{"compound": "FeRhPdZn", "space_group": "F-43m", "system": "neutral Vac_Zn center, pure-element reservoirs, 32-atom supercell", "method": "r2SCAN", "ΔE_f [eV]": 1.81}